Calculations on (cyclopentadienyl)tris(dimethylamido)hafnium adsorbed on a full inhibitor layer of methanesulfonic acid (bound by MeSO3H + OH* → CH3SO3* + H2O; 4.2 per nm²), less one molecule per cell, on amorphous HfO$_2$ with 6.7 OH/nm² (1.19 nm² slab cell, gas phase at 10 Pa) with transition-state theory on r²SCAN+rVV10 (remark: not checked against measurements; one patch of a glass that a learned potential made; the reference layer relaxed to a lower form; with estimated vibrations) yield a log10 of the equilibrium fractional coverage by the intact molecule, ignoring reactions (250 °C) of -7.2.
Calculations on the aqueous reaction H2O + H16Si10 (SMILES [SiH2]1[SiH]2[SiH2][SiH]3[SiH2][SiH]1[SiH2][SiH]([SiH2]2)[SiH2]3) → H16OSi10 (SMILES O[Si]12[SiH2][SiH]3[SiH2][SiH]([SiH2][SiH]([SiH2]3)[SiH2]1)[SiH2]2) + H2 (undissociated species, c = 1 mol/L, pure H2O as implicit solvent only) with DLPNO-CCSD(T)/CBS//B3LYP-D4 plus ωB97M-V/SMD solvation (remark: checked against only a few measurements) yield a Gibbs energy of reaction at 25 °C of -34.0 kJ/mol.
With ωB97X-D3(BJ), we obtain for the ligand-exchange pathway from TaF$_5$ + AlH$_3$ to TaHF$_4$ + AlH$_2$F in the gas phase a reaction entropy at 298 K and 1 bar of 23.8 J/(mol K) and a zero-point contribution to the reaction enthalpy of 5.6 kJ/mol.
With r²SCAN+rVV10, we obtain for the band of the Si-H stretch of SiH bonded to Ge and two Si (one mode per cell) at the reacting site after the step SiH2Cl2(g) → SiHCl2* + H* (at the two atoms of one dimer (bare Si and bare Ge)) on clean Si(001)-2×1 (2.4 nm² cell) (remark: not checked against measurements; this method's intensities are noisy on Si and Ge, and weak ones by twofold or more; the product may have lower forms) an infrared intensity (per cell, field normal to the surface) of 10 km/mol.
With r²SCAN molecular dynamics, we obtain for one impact of a neutral 14.3 eV Xe atom on bare Pt(111) surface (target at 0 K, bombarded at 45° to the normal, line of incidence 1.08 and 1.87 Å from two Pt atoms in the top surface plane, depth zero at the highest host atom, negative on the vacuum side) (remark: one trajectory, not a mean) a kinetic energy of the projectile (at 90.7 fs) of 6.95 eV, a kinetic energy of the projectile (at 94.8 fs) of 5.96 eV, a kinetic energy of the projectile (at 133.6 fs) of 6.95 eV, a kinetic energy of the projectile (at 173.5 fs) of 7.41 eV, a kinetic energy of the projectile (at 232.6 fs) of 7.35 eV and a kinetic energy of the projectile (at 272.2 fs) of 7.30 eV.
Calculations on the etch step Cl2(g) → Cl (on 1 O) + Cl (on 1 Sn) (Cl2 breaking its Cl-Cl bond) on bare rutile SnO2(110) (1.29 nm² cell) with r²SCAN+rVV10 (remark: sensitive to the slab's thickness; charges from the smooth valence density) yield a Bader charge of the reacting Sn atom at the transition state of 2.51 e and a Bader charge of the reacting O atom at the transition state of -1.07 e.
Calculations on gaseous BBr3(OMe2) (name: tribromo(dimethyl ether)boron) with binary-encounter-Bethe (BEB) theory on Hartree-Fock orbitals with an ωB97M-V threshold (remark: not checked against measurements) yield an electron-impact ionization rate coefficient (Maxwellian electrons, kT = 2 eV) of 6.4e-16 m³/s, an electron-impact ionization rate coefficient (Maxwellian electrons, kT = 3 eV) of 5.1e-15 m³/s, an electron-impact ionization rate coefficient (Maxwellian electrons, kT = 5 eV) of 3.1e-14 m³/s and an electron-impact ionization rate coefficient (Maxwellian electrons, kT = 10 eV) of 1.5e-13 m³/s.
Calculations on perovskite SmAlO3 (stress-free, space group Pnma, pseudocubic axes a ≤ b ≤ c) with PBEsol on r²SCAN+rVV10 geometries (remark: this method missed its lab check) yield an optical permittivity along a of 4.37, an optical permittivity along b of 4.52 and an optical permittivity along c of 4.52.
With r²SCAN, we obtain for an O atom (bonded to 3 Ga; 1.85 Å from the defect) at interstitial H (charge -1; as a hydroxyl; nearest metals Ga at 2.4 Å, Ga at 2.5 Å, Ga at 2.5 Å, Ga at 2.6 Å and Ga at 2.9 Å) in Ga$_2$O$_3$ (amorphous) (remark: such values missed their lab check; a learned potential made the glass; metals trap two of the electrons, and in HSE06 such forms are almost never as stable as charge +1) a quadrupole coupling C_Q of ¹⁷O of 4.17 MHz and a field-gradient asymmetry η of 0.33.
Calculations on a surface Ru atom (bonded to 9 Ru, and to 2 C of the adsorbate; 0.1 Å above the adsorbate-free surface's top heavy atom) beside intact adsorbed hexafluorobutadiene on pristine Ru(0001) (surface concentration Γ = 0.99 nm⁻²) with RPBE ΔSCF on r²SCAN+rVV10 geometries (remark: its lab check passed, but had no case like this) yield a core-level Ru 3d5/2 binding energy (from the Fermi level, calibrated to one measured line) of 279.79 eV and a core-level Ru 3d5/2 binding-energy shift (relative to the substrate's own line) of -0.20 eV.
With HSE06 ΔSCF on r²SCAN+rVV10 geometries, we obtain for a surface In atom (bonded to 5 O, and to O of the adsorbate; 0.9 Å below the adsorbate-free surface's top heavy atom; one of 2 alike) beside reacted acetylacetone (enol) (split into C5H7O2 (on In) and H (on O)) on In$_2$O$_3$(111) (bixbyite, clean surface) (surface concentration Γ = 0.56 nm⁻²) (remark: its calibration, in a metal, may not carry over; other products may be lower) a core-level In 3d5/2 binding energy (from the vacuum level of the adsorbate-free surface, calibrated to one measured line) of 449.53 eV.
With ωB97M-V//ωB97X-D3(BJ), we obtain for the gas-phase dissociative electron attachment e⁻ + c-C5HF7 → C5F7⁻ (SMILES FC1=[C]C(F)(F)C(F)(F)C1(F)F) + H (parent molecule: 1,3,3,4,4,5,5-heptafluorocyclopentene) (remark: not checked against measurements) a thermochemical threshold energy at 0 K of 1.60 eV.